Q: What does DD-PBE0 on HSE06 geometries give for a pair made of a W-on-Hf substitution and the H interstitial (W(Hf)–H(i)) in HfZrO4 (space group Pc, #7) (polar orthorhombic phase, Hf and Zr in alternate (001) planes, charge -1, spin 1, about C1 symmetry, nucleus: Hf with 7 O at 2.04 to 2.28 Å, 3.34 Å from the atom with the most spin)?
A: The N↑ − N↓ in the atom's Voronoi cell is 0.007 electrons.

Q: What does r2SCAN with semicore states give for an O atom (bonded to 2 In and 2 Zn at 1.98 to 2.27 Å) in amorphous InGaZnO_x (In/Ga/Zn molar ratio 2/1/2) (pristine, quenched model 5) (remark: such values missed their lab check; a learned potential made the glass)?
A: The ¹⁷O quadrupole coupling constant (C_Q) is 6.06 MHz.

Q: What does r²SCAN give for a Ga atom (bonded to 4 O; 2.57 Å from the defect) at interstitial H (charge -1; as H on metal; nearest metals Ga at 1.5 Å, Ga at 2.6 Å, Ga at 2.9 Å, In at 2.9 Å and Ga at 3.0 Å) in amorphous In-Ga mixed oxide with a molar In-to-Ga ratio of 1:1 (remark: not checked against measurements; a learned potential made the glass; usually not the lowest form at this charge; includes a lasting rearrangement of the glass; without the cell's charged background, about 0.2 eV higher per unit of positive charge; with the core hole its sign may differ)?
A: The ΔEB(Ga 1s, initial state) with respect to the pristine-film Ga average is -0.40 eV and the initial-state gallium 1s core-electron binding energy minus that of the same atom without the defect is 0.00 eV.

Q: What does r²SCAN give for sulfur trapped by the ruthenium vacancy in RuO2 (space group P42/mnm, #136) (S at a site neighboring 3 O) (remark: run without spin, though r2SCAN would give the crystal moments; rough, from a coarse k-mesh)?
A: The relaxation volume is 3.8 Å³.

Q: What does r²SCAN give for N_O+F near the a-SiO2/a-InGaZnO4 interface (model 2) (z = 1.5 Å into amorphous InGaZnO4, with z = 0 at interface 1) (remark: one site in one model; the glass itself may hold the carrier; the defect moves or rebonds away from this site; includes a wider rearrangement of the stack; an unsure charge correction; its depth differs with its charge; the same calculation in HSE06 missed its lab check)?
A: The Et − Ev (+4/+3), a-InGaZnO4 is 0.90 eV and the Et − Ev (+3/0), a-InGaZnO4 is 1.09 eV.

Q: What does HSE06 ΔSCF on r2SCAN+rVV10 geometries give for an O atom (in C2H3O2; bonded to C, and to 2 Y of the surface) of reacted acetic acid (split into C2H3O2 (on Y) and H (on O)) on fluorinated bixbyite Y2O3(111), with 3.1 bridging F per nm² (coverage 0.52 per nm²) (remark: its lab check passed, but had no case like this; other products may be lower)?
A: The binding energy Eb of the oxygen 1s level with respect to the vacuum level of the surface without adsorbates (calibrated to one measured line) is 536.60 eV and the EB(O 1s) − EB(substrate O 1s) is 2.69 eV.

Q: What does LAK on r2SCAN geometries give for an O atom (bonded to 2 In and 1 Zn at 2.01 to 2.15 Å) in amorphous In-Zn mixed oxide with a molar In-to-Zn ratio of 2:1 (pristine, quenched model 6) (remark: such values missed their lab check; a learned potential made the glass)?
A: The ¹⁷O quadrupole coupling constant (C_Q) is 4.81 MHz.

Q: What does r2SCAN with semicore states give for an O atom (bonded to 3 Ga at 1.87 to 2.05 Å) in amorphous In-Ga mixed oxide with a molar In-to-Ga ratio of 1:5 (pristine, quenched model 8) (remark: such values missed their lab check; a learned potential made the glass)?
A: The ¹⁷O quadrupole coupling constant (C_Q) is 4.78 MHz.

Q: What does RPBE//r2SCAN+rVV10 give for the etch step *NH + HF(g) → F (on 1 W) + *NH-H (HF splitting its H-F bond; once the site has reacted with 1 HF) on bare tetragonal W2N(001), of the β-Mo2N type (1.46 nm² cell) (remark: not checked against measurements; a higher saddle may lie on the way; its electronic state is in doubt; the saddle covers only a later part of the step; the surface is metastable, as it has a lower form)?
A: The intrinsic barrier from the adsorbed state is 0.29 eV and the energy of the transition state relative to the isolated reactants is -0.04 eV.

Task: estimate the PBEsol on HSE06 geometries result for the Rh interstitial (Rh(i)) in 4H-SiC (4H polytype, charge +2, spin 1/2, about Cs symmetry, nucleus: Si with 4 C at 1.87 to 1.89 Å, 3.74 Å from the atom with the most spin) (remark: the isotropic part lacks core polarization).
Answer: isotropic hyperfine interaction with the ²⁹Si nucleus -22.3 MHz and anisotropic ²⁹Si hyperfine constant b (A∥ = a + 2b) -1.83 MHz

Q: What does DD-RSH-CAM give for the Ti interstitial (Ti(i)) in InAl3As4 (space group P-43m, #215) (atomically ordered alloy) (remark: a lower state may be missing; a less sure level; may be too deep; less sure for a partly filled d or f shell; this method missed its lab check)?
A: The transition level ε(+1/0) measured from the VBM is 2.19 eV and the transition level ε(+1/0) measured down from the CBM is 0.07 eV.

Task: estimate the r2SCAN with a full core hole result for an O atom (neighbours Ga at 1.88 Å (which has 4 O), Zn at 2.09 Å (4 O), In at 2.21 Å (5 O), Ga at 2.23 Å (5 O); 2.1 Å from the defect) at an O vacancy (charge +2; the missing O was bonded to 1 In and 2 Ga; nearest metals In at 2.0 Å, Ga at 2.3 Å, Ga at 2.5 Å, Ga at 3.5 Å and Ga at 3.7 Å) in amorphous InGaZnO_x (In/Ga/Zn molar ratio 2/3/1) (convolved with a 1 eV broadening function, energies calibrated on the observed peak of ZnO) (remark: such values missed their lab check; a learned potential made the glass; includes a lasting rearrangement of the glass).
Answer: E_onset (O K-edge, σ = 0.25 Mb) 532.43 eV, E_centroid (O K-edge XAS, 528–548 eV) 538.29 eV, O K-edge XAS peak position (1st of 2 peaks) 533.9 eV and energy position of oxygen K-edge XANES peak 2 of 2 541.7 eV

Q: What does PBEsol on rescaled r2SCAN geometries give for an excess oxygen atom in a-Ti42Si8N50 (one amorphous cell, bottleneck saddle of the minimum-barrier percolation path, Si 1.72 Å, Ti 2.15 Å, Ti 2.19 Å, Ti 2.71 Å nearby, zero-point energy excluded) (remark: not checked against measurements; the glass itself settled at a site, which makes this unsure; a saddle's energy may be too low, if the glass itself settled; a most stable site has a host atom moved to another place, and a lower one may have been missed; for H in metallic glasses such barriers are mostly above the measured ones; a learned potential made the glass)?
A: The activation energy of the diffusion coefficient is 3.22 eV.

Task: estimate the RPBE at r2SCAN's lattice result for F on O's site next to Si on Hf's site in HfO2 (space group Pca21) (charge +1, at a 3-fold site of O, C1 symmetry).
Answer: mean separation of the defect's silicon atom from 3 neighbouring oxygen atoms 1.638 Å and length of the shortest F–Hf bond at the defect center 2.081 Å

Q: What does r²SCAN give for a pair made of a Si-on-Hf antisite defect and a Ti-on-Hf substitution (Si(Hf)–Ti(Hf)) in hafnon (HfSiO4) (charge state 0)?
A: The O Bader charge (one atom, 3.6 Å from the defect center) is -1.44 e, the O Bader charge (one atom, 3.7 Å from the defect center) is -1.44 e, the O Bader charge (one atom, 3.9 Å from the defect center) is -1.44 e and the Si Bader charge (one atom, 4.0 Å from the defect center) is 3.18 e.

Task: estimate the rev-vdW-DF2 result for the reaction TaNI3* → TaNI2* + I* on N-terminated ε-TaN(10-11) (remark: this method puts whole depositions too far uphill).
Answer: reaction energy relative to isolated adsorbed species, without coadsorbate interactions -0.57 eV

Q: What does HSE06 on r2SCAN geometries give for an extra Ir atom in amorphous SiO2 with one OH group to six Si (charge +2, Fermi level at mid-gap, mean over cells' lowest sites) (remark: not checked against measurements; the glass is a bond-switching model)?
A: The solution energy referenced to the isolated Ir atom is -0.41 eV.

Task: estimate the RPBE result for Cr at the Σ11 (113)[1-10] symmetric tilt grain boundary in fcc Ir (one solute atom per 0.86 nm²) (remark: the same calculation in r2SCAN missed its lab check).
Answer: lowest segregation energy, referenced to a substitutional site in bulk Ir (negative values favour segregation) -0.01 eV

Task: estimate the r²SCAN result for the Σ35 (513)[11-2] symmetric tilt grain boundary in fcc Cu (pulled along its normal at 0 K with the lateral lattice held, 40-site bicrystal 4.4 Å across at its narrowest with boundaries 12 Å apart, 450 eV cutoff, strain counted from the clean bicrystal's length) (remark: not fully relaxed).
Answer: max. cavity radius r_max (to nearest nucleus, ε = 27%) 3.0 Å and largest shear offset between neighbouring atoms at 27% strain 2.4 Å

Task: estimate the CCSD(T)//ωB97X-D3(BJ) result for the gas-phase reaction Al(C2H5)3 + PH3 → Al(C2H5)2(PH2) + C2H6 (remark: the same calculation in ωB97M-V missed its lab check on activation energies).
Answer: activation enthalpy at 298 K relative to the separated reactants on the singlet surface 76.9 kJ mol⁻¹

Task: estimate the r²SCAN result for B diffusion along the coincidence interface of Rh(111) with O-terminated α-quartz SiO2(0001) (matched at 13:4 surface cells, rotated by 13.9°, SiO2 strained by -1.5% and -1.5%) (remark: this method missed its lab check; an idealized interface; metastable, as the host can rebuild around the defect; some host atoms leave their sites in the lowest form).
Answer: ΔE for moving the solute from its most stable bulk Rh site to the segregation site (negative = downhill) -2.73 eV

Q: What does r²SCAN give for GaN:Zr (P63mc, [Zr] = 2.7×10²¹ cm⁻³, 6.25% of Ga sites) (without spin-orbit coupling, periodic arrangement of neutral dopant atoms, undoped bulk r2SCAN cell dimensions) (remark: not checked against measurements; dopant states pin the Fermi level, so the carrier count is an estimate)?
A: The E − E_VBM of the second-lowest majority-spin Zr d level in the conduction band, band average is 4.43 eV, the second-lowest majority-spin Zr d resonant band minimum in the conduction band relative to the VBM is 4.40 eV, the top of the second-lowest majority-spin Zr d level in the conduction band above the valence band edge is 4.48 eV, the filling of the second majority-spin Zr d level counted up from the lowest, in the conduction band is 0.0 % and the Zr-projected weight of the second-lowest majority-spin Zr d level within the conduction band is 60 %.

Q: What does r2SCAN+rVV10 on rescaled r2SCAN geometries give for fluorine trapped by the molybdenum vacancy in MoSi2 (space group I4/mmm, #139) (F at a site neighboring 1 Si) (remark: not checked against measurements)?
A: The interstitial F–vacancy binding energy without zero-point correction (positive = attractive) is 4.36 eV and the F–vacancy binding energy (relative to interstitial F, positive for attraction, with r2SCAN ZPE correction) is 4.37 eV.

Task: estimate the G0W0@ωB97X-D3(BJ)//ωB97X-D3(BJ) result for gaseous MoCl3(NCMe)2 (name: bis(acetonitrile)trichloromolybdenum) (remark: not checked against measurements).
Answer: binding energy of occupied level 19, counted from the highest, with levels of like energy grouped 22.8 eV, binding energy of occupied level 20, counted from the highest, with levels of like energy grouped 23.1 eV, binding energy of occupied level 21, counted from the highest, with levels of like energy grouped 25.8 eV and binding energy of occupied level 22, counted from the highest, with levels of like energy grouped 29.9 eV

Q: What does PBEsol give for Si3N4 (space group P31c, #159) (α-Si3N4-type, uniaxial-stress tension in the [2-1-10] direction, remaining stresses relaxed) (remark: the same calculation in r2SCAN missed its lab check)?
A: The theoretical tensile strength, taken at the first true-stress peak is 47.3 GPa.

Q: What does r2SCAN+rVV10 give for the etch step (*N)(*O)2Si(OH) + H2O(g) → (*O)2Si(OH)2 + *NH (H2O breaking the Si-N back bond, with a neighbouring group of the surface as the proton's relay) on amorphous Si2N2O with NH2, OH and NH surface densities of 1.7, 3.4 and 3.4 nm⁻², respectively (Si site with initial Si-O bond lengths of 1.62, 1.63 and 1.63 Å and Si-N of 1.71 Å, cleavage of the 1.71 Å bond, 1.18 nm² surface cell) (remark: its edge-sharing tetrahedra may be unusually reactive; one patch of a glass that a learned potential made; one site of one small amorphous model; the surface is metastable, as it has a lower form)?
A: The shift in the cell's outward dipole moment in the adsorbed-product state, referenced to the surface before the step is -0.06 e Å.

Q: What does ωB97M-V/SMD//B3LYP-D4 give for the first transition state in the aqueous cleavage of the Ge-O bond of Ge(OH)3-OSiH3 (a cluster model of SiGe's oxide) by HF (6 further explicit waters, etchant at 1 mol/L, associative path; at this point: Ge-F forms)?
A: The Ge–O(leaving group) Wiberg bond index is 0.71, the IAO charge on the central Ge atom is 1.76 e, the net atomic charge of the leaving O from IAO population analysis is -0.99 e and the WBI of the forming Ge–F bond is 0.12.

Q: What does LAK on r2SCAN geometries give for an O atom (bonded to 4 In; 3.03 Å from the defect) at interstitial H (charge +1; as a hydroxyl; nearest metals In at 2.6 Å, In at 2.6 Å, In at 2.6 Å, In at 2.8 Å and In at 3.4 Å) in amorphous In-Zn mixed oxide with a molar In-to-Zn ratio of 5:1 (remark: such values missed their lab check; a learned potential made the glass; the sign means little, as η is near 1)?
A: The ¹⁷O quadrupole coupling constant (C_Q) is 1.05 MHz.

Task: estimate the r2SCAN on HSE06 geometries result for a pair made of a Be-on-Ga substitution and a vacant O site (Be(Ga)–Va(O)) in beta-Ga2O3 (q = 0, S = 1/2, Ga site (4 O neighbors, d_avg = 1.84 Å) and O site (3 Ga neighbors, d_avg = 1.91 Å), near-Cs symmetry) (remark: this charge is never the stable one).
Answer: spin population summed over all Be atoms 0.03 electrons, spin population summed over all Ga atoms 0.55 electrons and spin population summed over all O atoms 0.42 electrons

Q: What does HSE06 on r2SCAN+rVV10 geometries give for the antipolar Pbca phase of ZrO2 with Zn substituted on 3.12% of the cation sites and 1.56% of the O sites vacant for charge compensation (film constrained in plane to the (111) net of the polar phase, biaxially strained by -2%, own lowest-energy orientation, alloy modeled by one Zr31ZnO63 SQS) (remark: not checked against measurements)?
A: The E_HOMO − E_HOMO(polar Pca2_1 film), anion-aligned is -0.12 eV and the CBO with respect to the polar Pca21 film, aligned at the anions is -0.02 eV.

Task: estimate the CCSD(T) with measured sublimation enthalpies and rev-vdW-DF2's formation energy of the solid result for the reaction Ni(CO)4(g) + 9 AlH(CH3)2(g) → NiAl3(s) + 6 Al(CH3)3(g) + 4 CO(g) + 9/2 H2(g).
Answer: enthalpy of reaction at 298 K -3.75 eV

Task: estimate the r2SCAN-D4//ωB97X-D3(BJ) result for the gas-phase addition Nb((CH3)3CN)(N(CH3)2)3 + Si2H6 → Nb(SiH3NC(CH3)3)(N(CH3)2)3(SiH3) (remark: not checked against measurements).
Answer: activation enthalpy at 298 K relative to the separated reactants on the singlet surface 71.1 kJ mol⁻¹